compound, symmetry, case, theory, remark, B_0 [GPa]
Ni2CuSn, P4/mmm, -, PET-OMat-S (machine-learned potential), -, 147
ordered Zr0.5Ti0.5PtSi, R3m, -, DFT (r2SCAN), -, 172
LiMgAg2Au3, C2, -, DFT (PBEsol), -, 92
Cr8N, P42/mnm, constrained to the V8N lattice, DFT (PBEsol), -, 152
Li8Hg, I4/mmm, -, PET-OMat-S (machine-learned potential), -, 17
ScPt5Sb, P4/mmm, -, PET-MAD-S 1.6 (machine-learned potential), -, 152
Li3CrH6, C2/m, -, DFT (r2SCAN), -, 41
SrAg2Ga3, P6/mmm, -, DFT (r2SCAN), -, 67
LaYMn4Si4, Cmmm, -, PET-OMat-S (machine-learned potential), -, 118
Sc2NiInO6, R3, -, CHGNet 0.3.0 (machine-learned potential), -, 100
NiZnAs, F-43m, -, DFT (PBEsol), -, 127
NaAgIn2Se4, Aem2, -, PET-MAD-S 1.6 (machine-learned potential), -, 36
Zn2HgSe2Te, Cm, -, PET-MAD-S 1.6 (machine-learned potential), -, 51
Ti2Mo2Ru, I4/mmm, -, MACE-MPA-0 (machine-learned potential), -, 225
NiPtPd4Au2, I4/mmm, -, EAM (force field), -, 181
WCoNiCu, Pmmm, -, SevenNet-0 (machine-learned potential), doubtful: it relaxed to a cell whose proportions differ from the given one's by over 8%, 244